Q: What does DFT-HSE06 give for N on O's site in HfO2 (space group Pca21) (on the O site with 3 Hf neighbours at a mean 2.10 Å, net spin 0 μB at charge +3 and 1 μB at charge +2) (remark: it has rearranged away from the named sites)?
A: The (2+/3+) triple donor level above the valence band is 1.61 eV and the (2+/3+) triple donor level below the conduction band is 4.48 eV.

Q: What does DD-RSH-CAM give for the point defect Taᵢ in MgZn₇Se₈ (space group F4̄3m) (an ordered alloy) (remark: a lower state may be missing; spin-orbit coupling matters here, and is left out; less sure for a partly filled d or f shell; this method missed its lab check)?
A: The (2+/3+) triple donor level above the valence band is 0.67 eV, the (2+/3+) triple donor level below the conduction band is 2.53 eV, the (+/2+) double donor level above the valence band is 2.57 eV and the (+/2+) double donor level below the conduction band is 0.63 eV.

Task: estimate the HSEsol result for In on Sn's site next to In on Sn's site in rutile SnO2 (space group P42/mnm) (in its lowest form at each charge) (remark: the pair may not be bound; not checked against measurements).
Answer: (2-/-) double acceptor level above the valence band 1.08 eV, d(ET − EV)/dp, -1/-2 level 2 meV/GPa and pressure coefficient of EC − ε(-1/-2) 52 meV/GPa

Q: What does DD-r2SCAN give for vanadium (V, which isn't a vacancy) on Si's site next to interstitial F in 4H-SiC (space group P63mc) (in its lowest form at each charge) (remark: not checked against measurements)?
A: The (2-/-) double acceptor level above the valence band is 2.46 eV, the d(ET − EV)/dp, -1/-2 level is 15 meV/GPa and the pressure coefficient of EC − ε(-1/-2) is -12 meV/GPa.

Q: What does DFT-r2SCAN give for Al on Ga's site next to a vacancy of Zn in InGaZnO4 (space group P2/m) (with its cations ordered, net spin 0 μB at charge 0 and 1 μB at charge -1, in a metastable form at charge 0) (remark: one charge is never the lowest (negative U); may be a broken-symmetry spin state; this method missed its lab check)?
A: The (-/0) acceptor level above the valence band is 0.09 eV and the (-/0) acceptor level below the conduction band is 1.70 eV.

Q: What does DFT-r2SCAN give for an extra Mo atom in amorphous Y2Si2O7 (mean over cells' lowest sites) (remark: not checked against measurements; a learned potential made the glass)?
A: The (4+/5+) transition level above the valence band is 0.73 eV, the (3+/4+) transition level above the valence band is 1.46 eV, the (2+/3+) triple donor level above the valence band is 2.40 eV, the (+/2+) double donor level above the valence band is 2.93 eV and the (0/+) donor level above the valence band is 3.47 eV.

Task: estimate the G0W0 from r2SCAN + r2SCAN relaxation energies result for the point defect Agᵢ in rhombohedral barium titanate (space group R3m) (remark: a lower state may be missing; less sure for a partly filled d or f shell; the host's gap is unsure; not converged with the cell's size; not checked against measurements).
Answer: (2+/3+) triple donor level above the valence band 1.26 eV and (+/2+) double donor level above the valence band 1.84 eV

Task: estimate the G0W0 from r2SCAN + r2SCAN relaxation energies result for the point defect Arᵢ in Al₇BN₈ (space group Cm) (an ordered alloy) (remark: the carriers may be the host's own; a lower state may be missing; the host's gap may be too narrow; not converged with the cell's size; not checked against measurements).
Answer: (-/0) acceptor level above the valence band 4.33 eV and (2-/-) double acceptor level above the valence band 4.37 eV

Task: estimate the rev-vdW-DF2 result for Re substitutional at the In site of freestanding single-layer InSe (remark: such values missed their lab check).
Answer: (+/2+) double donor level above the valence band -0.37 eV, (+/2+) double donor level below the conduction band 1.83 eV, (+2/+1) charge transition level relative to the vacuum level -6.52 eV, (0/+) donor level above the valence band 0.50 eV, (0/+) donor level below the conduction band 0.96 eV and (+1/0) charge transition level relative to the vacuum level -5.66 eV

Q: What does DD-r2SCAN give for the point defect Na(In) in zincblende indium phosphide (net spin 0 μB at charge 0 and 1 μB at charge -1) (remark: the spin is unsure)?
A: The (-/0) acceptor level above the valence band is 0.16 eV and the (-/0) acceptor level below the conduction band is 1.32 eV.

Q: What does G0W0 from r2SCAN + r2SCAN relaxation energies give for Pt on Ga's site in zinc-blende GaP (space group F-43m) (remark: spin-orbit coupling matters here, and is left out; less sure for a partly filled d or f shell; a charge may not be stable; not converged with the cell's size; not checked against measurements)?
A: The (3-/2-) triple acceptor level above the valence band is 2.33 eV.

Task: estimate the r2SCAN+rVV10 on r2SCAN geometries result for a single interstitial Ni atom in a-TiSi₂O₆ (mean over cells' lowest sites) (remark: not checked against measurements; a learned potential made the glass; charge or spin leaves the guest in some cells; an electronic state is unsure; inside a band).
Answer: (2+/3+) triple donor level above the valence band -0.55 eV

Q: What does DD-r2SCAN give for Si on Al's site next to Zn on Al's site in α-Al2O3 (space group R-3c) (in its lowest form at each charge) (remark: its two charges lie on unlike sites or axes; not checked against measurements)?
A: The (0/+) donor level above the valence band is 1.27 eV, the d(ET − EV)/dp, +1/0 level is 3 meV/GPa and the pressure coefficient of EC − ε(+1/0) is 47 meV/GPa.

Task: estimate the DFT-r2SCAN result for the (La(Hf)–N(O)) defect complex in zircon-type hafnium silicate (in its lowest form at each charge) (remark: the pair may not be bound; not checked against measurements).
Answer: (-/0) acceptor level above the valence band 1.30 eV, d(ET − EV)/dp, 0/-1 level 0 meV/GPa and pressure coefficient of EC − ε(0/-1) 24 meV/GPa

Task: estimate the HISS result for the point defect Ir(Zn) in wurtzite zinc oxide (net spin 0 μB at charge +3 and 1 μB at charge +2) (remark: this method missed its lab check).
Answer: (2+/3+) triple donor level above the valence band 1.01 eV and (2+/3+) triple donor level below the conduction band 2.45 eV

Q: What does DFT-r2SCAN give for the (C(Si)–Clᵢ) defect complex in diamond cubic silicon (net spin 0 μB at charge +1 and 1 μB at charge 0) (remark: this method missed its lab check)?
A: The (0/+) donor level above the valence band is 0.61 eV and the (0/+) donor level below the conduction band is 0.16 eV.

Q: What does DFT-HSE06 give for the (N(O)–Si(Y)) defect complex in bixbyite yttrium oxide (in its lowest form at each charge) (remark: its two charges lie on unlike sites or axes; not checked against measurements)?
A: The (2-/0) transition level above the valence band is 4.91 eV, the d(ET − EV)/dp, 0/-2 level is 48 meV/GPa and the pressure coefficient of EC − ε(0/-2) is -19 meV/GPa.

Q: What does DD-RSH-CAM give for the point defect Siᵢ in luzonite Ga₃AlAs₄ (an ordered alloy) (remark: a charge may not be stable; a lower state may be missing; this method missed its lab check)?
A: The (2-/0) transition level above the valence band is 1.67 eV and the (2-/0) transition level below the conduction band is 0.22 eV.

Q: What does HISS give for the point defect Zn(C) in carbon (C) (space group Fd3̄m) (net spin 3 μB at charge +1 and 2 μB at charge 0) (remark: the spin is unsure; this method missed its lab check)?
A: The (0/+) donor level above the valence band is 1.22 eV and the (0/+) donor level below the conduction band is 4.80 eV.

Task: estimate the r2SCAN with HSE06 band edges result for the point defect Ir(Ce) in cubic ceria (remark: spin-orbit coupling matters here, and is left out; less sure for a partly filled d or f shell; r2SCAN misplaces the host's 4f levels; a charge may not be stable; the host's gap may be too narrow).
Answer: (3+/4+) transition level above the valence band 1.08 eV, (3+/4+) transition level below the conduction band 2.54 eV, (2+/3+) triple donor level above the valence band 1.13 eV, (2+/3+) triple donor level below the conduction band 2.50 eV, (+/2+) double donor level above the valence band 1.16 eV and (+/2+) double donor level below the conduction band 2.47 eV

Task: estimate the DD-r2SCAN result for the (Cd(Ga)–Cd(Ga)) defect complex in wurtzite gallium nitride (net spin 3 μB at charge +1 and 2 μB at charge 0) (remark: the spin is unsure).
Answer: (0/+) donor level above the valence band 0.30 eV and (0/+) donor level below the conduction band 3.39 eV

Q: What does r2SCAN+rVV10 with HSE06 band edges give for interstitial W in 2H-MoTe2 (space group P63/mmc) (remark: not converged with the cell's size; a lower state may be missing; spin-orbit coupling matters here, and is left out; less sure for a partly filled d or f shell)?
A: The (-/+) transition level above the valence band is 0.80 eV and the (-/+) transition level below the conduction band is 0.39 eV.

Task: estimate the DFT-HSE06 result for the point defect Ba(Al) in InAlP₂ (space group P4̄m2) (remark: not checked against measurements).
Answer: (-/0) acceptor level above the valence band 0.67 eV and (-/0) acceptor level below the conduction band 1.59 eV

Q: What does r2SCAN+rVV10 with HSE06 band edges give for the point defect As(Al) in GaAlSb₂ (space group P4̄m2) (an ordered alloy) (remark: a charge may not be stable; spin-orbit coupling matters here, and is left out)?
A: The (+/2+) double donor level above the valence band is 0.21 eV and the (+/2+) double donor level below the conduction band is 0.88 eV.